* HfSb (space group P2_13), Nb_Hf, 1 out of 16: r²SCAN+SOC density of electronic states g(E) within roughly 0.4 eV on either side of the Fermi level 0.386 states/eV per atom
* PtTe (space group R-3m), Ca_Pt, with 12.5% calcium: HISS density of electronic states g(E) within roughly 0.4 eV on either side of the Fermi level 0.376 states/eV per atom
* Y4PtAl3 (space group Pmm2), neutral Al-on-Pt antisite, 32-atom cell: r²SCAN+SOC density of electronic states g(E) within roughly 0.4 eV on either side of the Fermi level 0.774 states/eV per atom
* trigonal barium disilicide (space group P-3m1), Na_Ba, with 5.56% sodium: HSE06 density of electronic states g(E) within roughly 0.4 eV on either side of the Fermi level 0.208 states/eV per atom
* Ca4Sn2N (space group I4_1/amd): r²SCAN+SOC density of electronic states g(E) within roughly 0.4 eV on either side of the Fermi level 0.450 states/eV per atom
* HfTa2TiSi2 (space group Pmc21): HSE03 density of electronic states g(E) within roughly 0.4 eV on either side of the Fermi level 0.464 states/eV per atom, mixing energy relative to TaTiSi and HfTaSi in the P4/mbm structure 4.930 meV per atom
* BaCrS3 (space group P63/mmc), Al substituting for Cr, 1 in 6: LDA density of electronic states g(E) within roughly 0.4 eV on either side of the Fermi level 0.517 states/eV per atom, electron spin polarization in an energy window around E_F 57.06 %, M_tot per cell 7.271 μ_B, max. atomic spin moment m_s 1.782 μ_B
* Cs2Cd2AsBi (space group P4mm), Ga substituting for Cd, 1 in 8: HSE12 density of electronic states g(E) within roughly 0.4 eV on either side of the Fermi level 0.066 states/eV per atom
* Sc3PtNi2 (space group P4/mmm), Lu_Sc (8-fold site), 1 out of 12: AM05 density of electronic states g(E) within roughly 0.4 eV on either side of the Fermi level 0.671 states/eV per atom
* ZrTiSe4 (space group P2/m), Bi_Se (next to 2 Ti and 1 Zr), with 12.5% bismuth: r²SCAN+D3(BJ) density of electronic states g(E) within roughly 0.4 eV on either side of the Fermi level 0.387 states/eV per atom
* NbPd9Ag2 (space group P4/mmm), Pt_Pd (site 1 of 4), 1 out of 18: r2SCAN density of electronic states g(E) within roughly 0.4 eV on either side of the Fermi level 0.764 states/eV per atom
* Y6SiS5 (space group C2/m): optPBE-vdW density of electronic states g(E) within roughly 0.4 eV on either side of the Fermi level 0.387 states/eV per atom